{"formula": "free-standing (101) slab of tetragonal (P42/nmc) Hf0.5Zr0.5O2 with 5 cation layers", "case": "1 H2O adsorbed on each side of the slab per 45 Å² cell, Hf and Zr on alternating planes, indexed to a 3.6 × 3.6 × 5.2 Å bulk cell", "xc": "r²SCAN+rVV10", "remark": "this method missed its lab check", "surface energy (mean of both faces, relative to the crystal and free H2O at 0 K) [J/m²]": 0.86, "energy change from the bare film (per H2O taken up, negative if favorable) [eV]": -1.810}
{"formula": "a free-standing (001) film of 8 cation layers cut from polar orthorhombic (Pca21) HfO2", "case": "polar axis c, with 1 × (OH⁻ added on the positive face and H⁺ added on the negative face) per 26 Å² cell", "xc": "r²SCAN on r²SCAN+rVV10 geometries", "remark": "not checked against measurements", "surface energy (mean of both faces, relative to the crystal and free H2O at 0 K) [J/m²]": 1.37, "energy relative to the bulk monoclinic (P21/c) phase and free H2O at 0 K [meV per cation]": 341.7, "energy of the crystal that it was cut from relative to the bulk monoclinic (P21/c) phase [meV per cation]": 61.7}
{"formula": "unsupported 3-cation-layer (111) slab cleaved from ferroelectric o-ZrO2 (Pca21)", "case": "polar direction c, 46 Å² surface cell with 1 H⁺ attached to the negative face and 1 OH⁻ to the positive face", "xc": "PBEsol on r²SCAN+rVV10 geometries", "remark": "not checked against measurements", "surface energy (mean of both faces, relative to the crystal and free H2O at 0 K) [J/m²]": 0.94, "energy relative to the bulk monoclinic (P21/c) phase and free H2O at 0 K [meV per cation]": 497.8, "energy of the crystal that it was cut from relative to the bulk monoclinic (P21/c) phase [meV per cation]": 52.3, "energy change from the bare film (per pair of charges put on the faces, taking up H2O, negative if favorable) [eV]": -1.693}